Computed values

Ti6AgGa [P-6m2]
functional: r2SCAN+SOC
remark: doubtful: the average over energy may be far from the value at the Fermi level itself, and can even change the other way
DOS within ~0.2 eV of EF: 1.431 states/eV per atom

rhombohedral LaPtSi2 [R-3m, rhombohedral]
functional: HSE06
DOS within ~0.2 eV of EF: 0.273 states/eV per atom
mean Fermi velocity ⟨vF⟩: 7.195 10⁵ m/s

orthorhombic HfGe2 [Cmcm, orthorhombic], (001) in-plane biaxial strain of +1.5%
functional: r²SCAN
DOS within ~0.2 eV of EF: 0.283 states/eV per atom
energy relative to the unstrained structure: 5.055 meV/atom
average in-plane stress (tensile positive): 2.938 GPa

orthorhombic TiRhPtAu [Pmmm, orthorhombic], cell parameters taken from ZrRhPtAu
functional: r²SCAN
remark: doubtful: the average over energy may be far from the value at the Fermi level itself, and can even change the other way
DOS within ~0.2 eV of EF: 0.386 states/eV per atom

TiCu2Al2 [I4/mmm]
functional: WC
DOS within ~0.2 eV of EF: 0.407 states/eV per atom
electron spin polarization in an energy window around EF: 15.57 %
largest local magnetic moment (spin contribution): 0.550 μ_B

tetragonal Co2PdPt5 [I4/mmm, tetragonal], +1.2% [001] uniaxial strain
functional: HISS
DOS within ~0.2 eV of EF: 0.432 states/eV per atom
electron spin polarization in an energy window around EF: -24.44 %
largest local magnetic moment (spin contribution): 2.582 μ_B
σ_uniaxial (tensile > 0): 1.954 GPa

ZrSi2 [Cmcm], +3% uniaxial strain along [100], other dimensions held
functional: r²SCAN
DOS within ~0.2 eV of EF: 0.262 states/eV per atom
energy relative to the unstrained structure: 11.26 meV/atom
σ_uniaxial (tensile > 0): 6.955 GPa

Ge5C [I-4m2]
functional: HSE06
DOS within ~0.2 eV of EF: 0.019 states/eV per atom

Hf2LiGa [Fm-3m], on the lattice of Hf2CuGa
functional: vdW-DF3-opt2
DOS within ~0.2 eV of EF: 0.465 states/eV per atom
mean Fermi velocity ⟨vF⟩: 3.451 10⁵ m/s

hexagonal MgZn5 [P-6m2, hexagonal], cell parameters taken from MgAl5
functional: PBEsol+D3
DOS within ~0.2 eV of EF: 0.306 states/eV per atom

rhombohedral ordered EuSe0.25Te0.75 [R-3m, rhombohedral]
functional: PBEsol+U
DOS within ~0.2 eV of EF: 0.028 states/eV per atom
electron spin polarization in an energy window around EF: 99.85 %
largest local magnetic moment (spin contribution): 6.734 μ_B

orthorhombic Mo2CSi [Pmn2_1, orthorhombic]
functional: HSEsol+SOC
DOS within ~0.2 eV of EF: 0.425 states/eV per atom

MgNiO2 [P4/mmm]
functional: LDA+SOC
DOS within ~0.2 eV of EF: 0.442 states/eV per atom
largest local magnetic moment (spin contribution): 0.000 μ_B

tetragonal BePbGe2P4 [I-4, tetragonal], cell parameters taken from BeCdGe2P4
functional: PBEsol
DOS within ~0.2 eV of EF: 0.477 states/eV per atom

trigonal SrLaAg2Ga2 [P-3m1, trigonal], ε = +2.4% along [11-20], all other strain components zero
functional: PBEsol
remark: doubtful: it relaxed to a cell whose proportions differ from the given one's by over 8%
DOS within ~0.2 eV of EF: 0.826 states/eV per atom
energy relative to the unstrained structure: 3.767 meV/atom
σ_uniaxial (tensile > 0): 2.144 GPa

Li3Zn [P-6m2]
functional: r²SCAN
DOS within ~0.2 eV of EF: 0.348 states/eV per atom
mean Fermi velocity ⟨vF⟩: 8.989 10⁵ m/s
intraband plasma frequency ωp (isotropic average): 7.276 eV
ab-plane unscreened plasma frequency: 7.668 eV
Drude ħω_p (c-axis component): 6.421 eV
ρ0λ averaged over transport directions: 9.492 10⁻¹⁶ Ω m²

tetragonal CrGe2 [I4/mmm, tetragonal]
functional: LAK
DOS within ~0.2 eV of EF: 0.116 states/eV per atom

trigonal ZrTaSnS6 [P3m1, trigonal], at a pressure of 1 GPa
functional: HISS
DOS within ~0.2 eV of EF: 0.221 states/eV per atom

tetragonal TaTi4C5 [I4/m, tetragonal]
functional: HSE12s
DOS within ~0.2 eV of EF: 0.149 states/eV per atom

cubic LaYAuZn [F-43m, cubic]
functional: LDA
DOS within ~0.2 eV of EF: 0.849 states/eV per atom
mean Fermi velocity ⟨vF⟩: 4.083 10⁵ m/s

hexagonal LuIr [P6_3/mmc, hexagonal], -2.4% [0001] uniaxial strain
functional: r²SCAN
DOS within ~0.2 eV of EF: 0.945 states/eV per atom
mean Fermi velocity ⟨vF⟩: 3.914 10⁵ m/s
σ_uniaxial (tensile > 0): -2.284 GPa

A15 Mo3Ir, +1% [111] uniaxial strain
functional: TPSS
DOS within ~0.2 eV of EF: 1.143 states/eV per atom

hexagonal HfTe2 [P6_3mc, hexagonal], (0001) in-plane biaxial strain of -2%
functional: optB88-vdW
DOS within ~0.2 eV of EF: 0.273 states/eV per atom
energy relative to the unstrained structure: 8.338 meV/atom
average in-plane stress (tensile positive): -1.977 GPa

monoclinic ordered Sb2S0.5Se2.5 [C2/m, monoclinic]
functional: r2SCAN+D3(BJ)
DOS within ~0.2 eV of EF: 0.101 states/eV per atom